Calculated properties

Y6SbP2S3 (P-1), C substituting for S (site 2 of 2), 1 in 9; DFT-HSE06; energy of substitution 3.68 eV